DFT results

At the HSE06 level, C incorporated on the N sublattice in β-trisilicon tetranitride in P6₃/m (site 2c at 1/3 2/3 0.25) shows a transition level above valence band (+1/0) of 1.12 eV, a transition level below conduction band (+1/0) of 4.65 eV, a transition level above valence band (0/-1) of 2.51 eV and a transition level below conduction band (0/-1) of 3.26 eV.
At the r2SCAN+rVV10 level, a (001) slab of SrSbAs in P2₁/m (outermost layer a half layer of Sr, subsurface As) shows a work function of 2.38 eV.